r²SCAN+rVV10 gives Bi2ClF5 [P21/m] a G of 26 GPa and an elastic modulus of 66 GPa.
r²SCAN predicts that Ti7Ni3 [P4/mmm] has a G of 62 GPa and an elastic modulus of 162 GPa.
r²SCAN predicts that Y2FeCo2 [Cmce] has a G of 26 GPa and an elastic modulus of 71 GPa.
r²SCAN+rVV10 gives CaAgSb [P63/mmc] a G of 30.6 GPa and an elastic modulus of 77.2 GPa.
r²SCAN gives ScCoSn [Pnma] (NM calculation) a G of 50.7 GPa and an elastic modulus of 131 GPa.
GGA-PBEsol predicts that Hf5Ge3 [P63/mcm] has a G of 81 GPa and an elastic modulus of 205 GPa.
r²SCAN+rVV10 predicts that Zn5TeSe4 [R3m] has a G of 29 GPa and an elastic modulus of 75 GPa.
r²SCAN gives Mo2Ga2C [P63/mmc] a G of 94 GPa and an elastic modulus of 237 GPa.
r²SCAN+U gives MnVO4 [Imma] a G of 72 GPa and an elastic modulus of 182 GPa.
r²SCAN predicts that MgB9N [R-3m] has a G of 179 GPa and an elastic modulus of 421 GPa.
r²SCAN+U predicts that LiNbO3-type FeInO3 has a G of 78 GPa and an elastic modulus of 206 GPa.
r²SCAN+U+rVV10 predicts that Ruddlesden–Popper Sr3Ti2O7 [I4/mmm] has a G of 95 GPa and an elastic modulus of 238 GPa.
r²SCAN gives Ti4SiC3 [P63/mmc] a G of 161 GPa and an elastic modulus of 384 GPa.
r²SCAN+rVV10 predicts that silicon phosphide (SiP) [C2/m] has a G of 25 GPa and an elastic modulus of 60 GPa.
r²SCAN predicts that inverse Heusler Fe2CoGa has a G of 58 GPa and an elastic modulus of 156 GPa.
r²SCAN gives Sr2Pd3 [Cmce] a G of 24 GPa and an elastic modulus of 65 GPa.